{"formula": "initially bare Mo(110), then modified (added F: 7.2 per nm²)", "case": "recoil ejection of MoF from the surface, kick along the outward normal to the group MoF as a whole with ligands that it shared with its neighbours, which has 10 Mo-Mo, 1 Mo-F and 2 F-Mo bonds to the surface and whose Mo lies 1.40 Å below the highest atom, 0.84 nm² cell at 0 K, one trajectory after a recoil of 9.206 eV", "xc": "r2SCAN molecular dynamics", "restoring force on the MoF group at t = 14.59 fs [eV/Å]": 4.63, "restoring force on the MoF group at t = 30.01 fs [eV/Å]": 3.43, "restoring force on the MoF group at t = 47.19 fs [eV/Å]": 2.13, "restoring force on the MoF group at t = 65.82 fs [eV/Å]": 2.25, "restoring force on the MoF group at t = 90.7 fs [eV/Å]": 1.91, "restoring force on the MoF group at t = 120.12 fs [eV/Å]": 1.29}